Simulation summary

When Zr2N [P42/mnm] is calculated with DFT-r2SCAN, the V/N is 16.2 A^3/atom. When AlAs6Ga5 [C222, #21] is calculated with DFT-r2SCAN, the V/N is 22.8 A^3/atom. When Ga2InN4Sc [P2/m, #10] is calculated with SevenNet-0 (machine-learned potential), the ΔHf is -0.42 eV atom⁻¹. When a (100)-oriented Au2SnTe3 surface [Imm2, #44] (t_film = 9.1 Å) is calculated with DFT-PBEsol, the surface energy γ is 0.27 J/m².